Q: What does DFT (r2SCAN) give for the 12 non-hydroxyl O atoms (those within 4 Å of the defect) at interstitial H (charge +1; as a hydroxyl; nearest metals Zn at 2.4 Å, Zn at 2.4 Å, In at 2.7 Å, In at 2.7 Å and In at 2.7 Å) in a-InGaZnO4 at a low density of 5.24 g/cm³ (remark: not checked against measurements; a learned potential made the glass; without the cell's charged background, about 0.2 eV higher per unit of positive charge)?
A: The mean initial-state ΔE_B(O 1s) relative to the same atoms with no defect is 0.12 eV.